Formula & Symmetry & Case & Method & Remark & Result \\
\hline
α-quartz silica & - & O$_{\mathrm{i}}$–O$_{\mathrm{i}}$ center, charge +1, spin 1/2, about C2 symmetry, nucleus: Si with 4 O at 1.59 to 1.64 Å, 2.82 Å from the atom with the most spin, mean of 2 alike & HSE06 & the isotropic part lacks core polarization & ²⁹Si Fermi contact term -1.28 MHz; ²⁹Si anisotropic hyperfine parameter b (with A∥ = a + 2b) -0.63 MHz \\
CuNbTe$_2$ & P2$_1$/m & r2SCAN-optimized geometry with lattice parameters b < a < c & HSE06 + Boltzmann transport with a constant mean free path & not checked against measurements & orbital magnetoresistance with the field perpendicular to the current (three-axis average, field × mean free path = 100 T nm) 2.0 %; orbital magnetoresistance with the field perpendicular to the current (three-axis average, field × mean free path = 1000 T nm) 58 %; orbital Δρ$_∥$/ρ$_0$ averaged over three axes at Bℓ = 100 T·nm 1.1 %; orbital Δρ$_∥$/ρ$_0$ averaged over three axes at Bℓ = 1000 T·nm 25 % \\